Ba3Zr2SnO9 (space group P4/mmm, No. 123) by DFT (r2SCAN) => CBM effective mass 0.45 m0
ScBi2InO6 (space group R-3, No. 148) by mBJ => CBM effective mass 0.60 m0
SnSi4C5 (space group R3m, No. 160), ε_biax = +1% in the (0001) plane by PBE+D3 => CBM effective mass 0.37 m0
AsPN2Br4 (space group Cm) by PBE+D3(BJ) => CBM effective mass 2.95 m0